First-principles data

## YTi2S4I [P4/mmm, no. 123]
DFT-PBEsol results
K_0: 63 GPa

## InGaZnO4(11-20) [R3m, no. 160], slab thickness = 4.9 Å
PET-MAD-S 1.6 (machine-learned potential) results
surface energy σ: 1.4 J m-2

## lautite (CuAsS), substitutional Al impurity at the As site (Al_As), substitution level 1/8
r2SCAN+D3(BJ) results
remark: doubtful: it includes the strain energy of another functional's geometry
substitution energy: -0.5 eV

## Ga2Al3Sb5(100) [C2, no. 5], slab thickness = 19.4 Å
PW91 results
remark: doubtful: it includes the strain energy of another functional's geometry
surface energy σ: 0.8 J m-2

## GaAlO3 [R-3, no. 148]
MACE-MPA-0+D3(BJ) (machine-learned potential) results
average volume per atom: 9 Å³/atom

## SnGe(0001) [R-3m, no. 166], 14.1 Å layer with hydrogen surface passivation
DFT-PBE results
CBM depth below vacuum: 4.3 eV

## Sn3C2Ge [P3m1]
rev-vdW-DF2 results
D(E) averaged from about 0.4 eV below to about 0.4 eV above E_F: 0.192 states/eV per atom

## ScBC, (11-20) film, thickness of about 7 Å, with substitution of the outermost Sc by Hf
DFT-HSE06 results
calculated VBM–CBM gap: 0.0 eV